Compound; Symmetry; Case; Method; Remark; Energy of substitution [eV]
scandium bismuth oxide (ScBiO4); Cmmm; cadmium on the scandium site, 1 in 4; PBEsol; -; 8.23
CuAu-I-type PtMn; -; nickel on the manganese site, 1 in 16; r2SCAN; -; 1.19
chalcopyrite AgInTe2; -; lead on the indium site, 1 in 8; SCAN+rVV10; doubtful: it includes the strain energy of another functional's geometry; 0.96
FePd3; P63/mmc; Mo substituting for Fe, 1 in 6; PET-OMat-S (machine-learned potential); -; 0.15
Sc-Hf-Ir compound ScHfIr2; P4/mmm; titanium on the scandium site, 1 in 8; r2SCAN-L; doubtful: it includes the strain energy of another functional's geometry; 0.81
Nb-W-Mo compound Nb3WMo4; P4/mmm; vanadium on the tungsten site, 1 in 4; TM; doubtful: it includes the strain energy of another functional's geometry; -0.01
Hf2Zr2NbN5; C2; W substituting for Zr (site 1 of 2), 1 in 6; PBEsol; -; 3.64
PtPd2Ni5Si4; Pm; As substituting for Si (next to 5 Ni, 2 Pd and 2 Pt), 1 in 8; HSE06; -; 0.95
InGa6As6Sb; Cm; cadmium on the gallium site (site 5 of 6), 1 in 18; PBEsol; -; 0.82
In4Ga3As7; Cm; Hg substituting for In (site 3 of 4), 1 in 12; vdW-DF-C09; doubtful: it includes the strain energy of another functional's geometry; 0.92
CsIn3; F222; Sn substituting for In (6-fold site), 1 in 18; HSE06; -; 0.40
InGa3Te3Se; P3m1; germanium on the gallium site (site 1 of 3), 1 in 12; LDA; doubtful: it includes the strain energy of another functional's geometry; 1.09
magnesium aluminum selenide (MgAl2Se4); I-42m; arsenic on the selenium site, 1 in 20; LDA; doubtful: it includes the strain energy of another functional's geometry; 2.05
Ca3Al2P4; C2/c; Ge substituting for P (6-fold site), 1 in 16; HSE06; doubtful: it includes the strain energy of another functional's geometry; 2.60
TiTa2W5; I4/mmm; Mn substituting for Ti, 1 in 4; PBEsol; -; 0.23
Sc-Zr-Ru-Co compound ScZrRuCo; P4mm; lanthanum on the scandium site, 1 in 8; PBEsol; -; 1.60
Sc2PdCuAl4; Amm2; Nb substituting for Sc (next to 10 Al and 3 Cu), 1 in 8; PET-OMat-S (machine-learned potential); -; 1.02
niobium sulfide (NbS); P-3m1; lithium on the niobium site, 1 in 18; vdW-DF-C09; doubtful: it includes the strain energy of another functional's geometry; -0.76
Nb-V-Au compound Nb2VAu2; I4/mmm; molybdenum on the vanadium site, 1 in 5; LDA; doubtful: it includes the strain energy of another functional's geometry; -0.25
CsHIF7; P-1; potassium on the cesium site, 1 in 4; r2SCAN; -; 0.24
Mo3Cu4Al4; Cm; Au substituting for Cu (site 4 of 4), 1 in 12; r2SCAN+rVV10; -; 0.12
Sr-Ca-Al compound Sr3CaAl8; Cm; europium on the strontium site (next to 12 Al, 1 Ca and 3 Sr), 1 in 9; r2SCAN; doubtful: it includes the strain energy of another functional's geometry; -0.48
pseudowollastonite-type SrSiO3; -; hydrogen on the oxygen site (site 4 of 5), 1 in 18; r2SCAN+D3(BJ)-ATM; doubtful: it includes the strain energy of another functional's geometry; 7.42
zirconium titanium selenide (ZrTiSe4); P2/m; nitrogen on the selenium site (next to 2 Ti and 1 Zr), 1 in 16; rVV10; -; 0.38